- NTi$_{3}$Zn [No. 221]: DFT (PBEsol) V/N 13 Å3/atom